When the (11-20) surface of ferroelectric LiTaO3 (R3c) (5.2 Å film) is calculated with DFT (LDA), the IP is 6.5 eV.
When the neutral Si_C defect in CSi₇ (P4̄m2) (supercell of 32 atoms) is calculated with DFT-PBEsol, the electronic density of states near the Fermi level (within about 0.4 eV) is 0.086 states/eV per atom.
We ran optB88-vdW on LaThIr6B4 (P6/mmm) and found that its electronic density of states near the Fermi level (within about 0.4 eV) is 0.377 states/eV per atom.
When a (001)-oriented Ni₃Sn₂Bi₂ surface (C2/m) (15.7 Å thick film) is calculated with DFT-PBEsol, the specific surface energy is 0.8 J/m2.
When a 2D sheet of CuSe (P4/nmm) (3-layer) is calculated with PBE+D3(BJ), the electronic density of states near the Fermi level (within about 0.2 eV) is 0.680 states/eV per atom.
When a (010)-oriented FeSb₂ surface (Pnnm) (9.6 Å thick film) is calculated with WC (remark: doubtful: it includes the strain energy of another functional's geometry), the specific surface energy is 1.3 J/m2.
We ran DFT-PBE on the Zn_Al defect (site 3 of 3) in InGaAl₃As₅ (R3m) (1 of 12 replaced) and found that its substitution energy E_sub is 1.0 eV.
We ran DFT-PBEsol on a (112̄0)-oriented Al₂NP surface (P3m1) (8.6 Å thick film) and found that its E_vac − E_CBM is 4.0 eV.
We ran DFT-PBE on the In_Ge defect in Ge (P3̄m1) (-2% biaxial strain in the (0001) plane, 1/36 doping) and found that its substitution energy E_sub is 0.7 eV.
We ran revPBE on the Y_Sr defect in SrCaSn (Pnma) (with 25% yttrium) and found that its calculated E_gap (HOMO-LUMO) is 0.000 eV.
We ran BLYP on a (100)-oriented NiB surface (Cmcm) (5.8 Å thick film) and found that its electronic density of states near the Fermi level (within about 0.2 eV) is 0.408 states/eV per atom.
When a (112̄0)-oriented GeC surface (R3̄m) (8.1 Å thick film) is calculated with DFT-PBE, the specific surface energy is 1.3 J/m2.
We ran DFT (LDA) on a 2D sheet of AlVTe₄ (P2/m) (1L nanosheet) (remark: doubtful: it includes the strain energy of another functional's geometry) and found that its ΔHf is -0.2 eV per atom.
We ran DFT-PBEsol on the neutral Si_Sn defect (next to 1 Si and 3 Sn) in Sn₃Si₅ (P1) (supercell of 32 atoms) and found that its average outward displacement of the defect's nearest neighbors is -0.177 Å and its maximum displacement of a host atom from its unrelaxed position is 0.187 Å.
We ran vdW-DF-cx on the (110) surface of Co2PdNi2 (I4mm) (5.3 Å film) and found that its magnetic moment is 1.1 μ_B/atom.
When a (112̄0)-oriented AlB₂P₂As surface (P3m1) (5.0 Å thick film) is calculated with SevenNet-l3i5 (machine-learned potential), the specific surface energy is 0.9 J/m2.
We ran DFT-PBE on W substituting for Nb in SbNbS4 (P-6m2) (1 in 4) and found that its electronic density of states near the Fermi level (within about 0.4 eV) is 0.482 states/eV per atom.
When a (112̄0)-oriented GaAlNAs surface (P3m1) (7.1 Å thick film) is calculated with DFT-PBEsol, the calculated band-gap energy is 0.5 eV.
When V substituting for Ti in Mg3Ti2O7 (Cmc21) (25% V) is calculated with DFT (r2SCAN), the a is 17.61 Å, the unit-cell parameter b is 5.119 Å, the length of lattice vector c is 5.316 Å, the average distance from the dopant site to its 6 nearest neighbors is 1.935 Å and the relative change in volume per atom is -0.793 %.
When a (112̄0)-oriented InBNSb surface (P3m1) (5.4 Å thick film) is calculated with DFT (r2SCAN), the calculated band-gap energy is 0.0 eV.
When Cd₂ZrTiO₆ (R3) is calculated with MACE-MPA-0 (machine-learned potential), the volume is 13 Å3/atom.
We ran PBE+D3(BJ) on the neutral V_Te defect (site 2 of 3) in Ga₂TeSe (Cm) (supercell of 36 atoms) and found that its average outward displacement of the defect's nearest neighbors is -0.335 Å and its maximum displacement of a host atom from its unrelaxed position is 0.585 Å.
We ran DFT (r2SCAN) on a neutral Nb-on-W antisite in NbWSe4 (P-6m2) (24-atom cell, from the pure elements) (remark: doubtful: it includes the strain energy of another functional's geometry) and found that its E_form is -1.1 eV.
When TiSn2SSe5 (Cm) is calculated with r2SCAN+rVV10, the electronic density of states near the Fermi level (within about 0.4 eV) is 0.206 states/eV per atom.